Task: estimate the DFT (PBEsol) result for ordered As-for-N substitution (1 per 8 N sites) in AlN (space group P6<sub>3</sub>mc, #186) (wurtzite phase, neutral Al<sub>8</sub>N<sub>7</sub>As cell with P3m1 symmetry, sheared on the (10-10) plane in the [-12-10] direction, all other stresses relaxed to zero).
Answer: τ<sub>true</sub>(γ = 1.4%) 1.31 GPa, τ<sub>true</sub>(γ = 3.5%) 3.22 GPa, τ<sub>true</sub>(γ = 7%) 6.18 GPa, τ<sub>true</sub>(γ = 10.5%) 8.64 GPa, τ<sub>true</sub>(γ = 14%) 10.3 GPa and τ<sub>true</sub>(γ = 17.5%) 10.7 GPa

Q: What does ωB97M-V//ωB97X-D3(BJ) give for the gas-phase dissociative ionization e⁻ + MoCpF → MoCp⁺ + F + 2 e⁻ (remark: not checked against measurements)?
A: The thermochemical threshold at 0 K is 12.25 eV.

Q: What does hybrid DFT (HSE06) give for La-substituted m-phase HfO<sub>2</sub> (P21/c) with a La cation fraction of 12.5% and a compensating O-vacancy fraction of 3.12% (zero external stress, random alloy modelled by one Hf<sub>28</sub>La<sub>4</sub>O<sub>62</sub> SQS) (remark: not checked against measurements)?
A: The pseudocubic short-axis length is 5.207 Å, the pseudocubic lattice parameter b<sub>pc</sub>, with a<sub>pc</sub> ≤ b<sub>pc</sub> ≤ c<sub>pc</sub> is 5.232 Å and the largest of the three pseudocubic cell lengths is 5.361 Å.

Task: estimate the r²SCAN-D4//ωB97X-D3(BJ) result for gaseous GaMe3(PH3) (name: trimethyl(phosphine)gallium) (remark: not checked against measurements; the ion is at best metastable; a dipole-bound anion wouldn't show in this basis).
Answer: adiabatic electron affinity (EA_a) 0.00 eV

Q: What does PBE0-D3(BJ)//ωB97X-D3(BJ) give for the gas-phase reaction CH3CH2OH + Si(O)(OSiH3)2 → Si(OH)(OSiH3)2(OCH2CH3) (second reactant: a molecular model of a silanone, which is an Si=O; surface modeled: silica) (remark: not checked against measurements)?
A: The enthalpy of reaction at 298 K is -304.3 kJ mol⁻¹.

Task: estimate the DFT (r2SCAN) result for the (20-23)[1-210] symmetric tilt grain boundary in AlB2-type TiB2.
Answer: radius of the largest interstitial hole, to the nearest nucleus 2.03 Å

Task: estimate the r²SCAN+rVV10 result for MgO in the rock-salt structure with Be occupying 2 of the 16 Mg sites in the cell (single quasirandom cell, (111) film, biaxial strain ε<sub>∥</sub> = -1%, SG P1) (remark: not checked against measurements).
Answer: effective number of nearest neighbors around Mg 5.9, greatest distance of any Mg atom from its ideal site 0.11 Å and greatest distance of any O atom from its ideal site 0.19 Å

Task: estimate the DFT (r2SCAN) result for an O atom (bonded to 2 Ga and 1 Zn; 3.13 Å from the defect) at an O vacancy holding one H (charge -1; as H on metal; the missing O was bonded to 1 Ga and 3 Zn; nearest metals Ga at 1.7 Å, Zn at 2.0 Å, Zn at 2.7 Å, Zn at 3.1 Å and Zn at 3.2 Å) in amorphous mixed oxide of indium, gallium and zinc in the atomic proportions 1:3:6 (remark: not checked against measurements; a learned potential made the glass; it may ionize in a larger cell; metals trap two of the electrons, and in HSE06 such forms are almost never as stable as charge +1; without the cell's charged background, about 0.2 eV higher per unit of positive charge; with the core hole its sign may differ).
Answer: initial-state oxygen 1s core-electron binding energy minus its mean value in the film without defects 0.13 eV and O 1s binding energy shift without final-state effects, relative to the same atom in the absence of the defect 0.12 eV